Calculated properties

Crystal  Symmetry  System  Functional  Remark  Result
Ca3Mo2O7  Cc  -  the RPA on the spins' coupling (on r2SCAN+U's orbitals)  -  RPA energy difference ΔE = E(AFM) − E(FM) -73 meV per magnetic atom; RPA cation–anion–cation exchange constant -18.3 meV
UMoO5  No. 54  -  the RPA on the spins' coupling (on r2SCAN+U's orbitals)  -  RPA energy difference ΔE = E(AFM) − E(FM) -3 meV per magnetic atom
CoTi2O5  Cmcm  -  the RPA on the spins' coupling (on r2SCAN+U's orbitals)  -  RPA energy difference ΔE = E(AFM) − E(FM) -12 meV per magnetic atom; RPA cation–anion–cation exchange constant -5.8 meV
Sr2MnZrO6  No. 87  -  the RPA on the spins' coupling (on r2SCAN+U's orbitals)  -  RPA energy difference ΔE = E(AFM) − E(FM) -13 meV per magnetic atom
MgNi4O8  No. 166  u: 2.0  the RPA on the spins' coupling (on r2SCAN+U's orbitals)  -  RPA energy difference ΔE = E(AFM) − E(FM) -6 meV per magnetic atom
Ca6Co3RuO12  No. 155  -  the RPA on the spins' coupling (on r2SCAN+U's orbitals)  -  RPA energy difference ΔE = E(AFM) − E(FM) -6 meV per magnetic atom
MnF2  Fm-3m  -  the RPA on the spins' coupling (on r2SCAN+U's orbitals)  -  RPA energy difference ΔE = E(AFM) − E(FM) -6 meV per magnetic atom
garnet-type Co3Al2Si3O12  -  -  the RPA on the spins' coupling (on r2SCAN+U's orbitals)  too small to rank the orders  RPA energy difference ΔE = E(AFM) − E(FM) -1 meV per magnetic atom
CuMnCl3  No. 148  -  the RPA on the spins' coupling (on r2SCAN+U's orbitals)  too small to rank the orders  RPA energy difference ΔE = E(AFM) − E(FM) 0.0 meV per magnetic atom
Ra2Cu2VF12  No. 2  -  the RPA on the spins' coupling (on r2SCAN+U's orbitals)  too small to rank the orders  RPA energy difference ΔE = E(AFM) − E(FM) -3 meV per magnetic atom
NiTiTeO6  P42nm  -  the RPA on the spins' coupling (on r2SCAN+U's orbitals)  too small to rank the orders  RPA energy difference ΔE = E(AFM) − E(FM) -4 meV per magnetic atom
V2O3  No. 73  -  the RPA on the spins' coupling (on r2SCAN+U's orbitals)  -  RPA energy difference ΔE = E(AFM) − E(FM) -11 meV per magnetic atom
Sc4V2O9  No. 165  -  the RPA on the spins' coupling (on r2SCAN+U's orbitals)  -  RPA energy difference ΔE = E(AFM) − E(FM) -7 meV per magnetic atom
Bi2Fe4O9  No. 55  -  the RPA on the spins' coupling (on r2SCAN+U's orbitals)  -  RPA energy difference ΔE = E(AFM) − E(FM) -199 meV per magnetic atom
Rb2TcCl6  No. 225  -  the RPA on the spins' coupling (on r2SCAN+U's orbitals)  -  RPA energy difference ΔE = E(AFM) − E(FM) -5 meV per magnetic atom
KFeH4P4O14  No. 2  -  the RPA on the spins' coupling (on r2SCAN+U's orbitals)  too small to rank the orders  RPA energy difference ΔE = E(AFM) − E(FM) -1 meV per magnetic atom
FeOBr  No. 59  -  the RPA on the spins' coupling (on r2SCAN+U's orbitals)  -  RPA energy difference ΔE = E(AFM) − E(FM) -106 meV per magnetic atom
AgTiF6  No. 2  -  the RPA on the spins' coupling (on r2SCAN+U's orbitals)  too small to rank the orders  RPA energy difference ΔE = E(AFM) − E(FM) -1 meV per magnetic atom
Cs2V3O8  P4bm  -  the RPA on the spins' coupling (on r2SCAN+U's orbitals)  too small to rank the orders  RPA energy difference ΔE = E(AFM) − E(FM) 0.0 meV per magnetic atom
Li5Fe7O12  No. 5  -  the RPA on the spins' coupling (on r2SCAN+U's orbitals)  -  RPA energy difference ΔE = E(AFM) − E(FM) -43 meV per magnetic atom
Fe-langasite Sr3Fe3TaSi2O14  -  -  the RPA on the spins' coupling (on r2SCAN+U's orbitals)  -  RPA energy difference ΔE = E(AFM) − E(FM) -17 meV per magnetic atom
Na3MoO4  Pmn21  -  the RPA on the spins' coupling (on r2SCAN+U's orbitals)  -  RPA energy difference ΔE = E(AFM) − E(FM) -1 meV per magnetic atom
grattarolaite (Fe3O3(PO4))  -  -  the RPA on the spins' coupling (on r2SCAN+U's orbitals)  -  RPA energy difference ΔE = E(AFM) − E(FM) -166 meV per magnetic atom; RPA cation–anion–cation exchange constant -41.6 meV
CuMn2(PO4)2  No. 2  -  the RPA on the spins' coupling (on r2SCAN+U's orbitals)  -  RPA energy difference ΔE = E(AFM) − E(FM) -11 meV per magnetic atom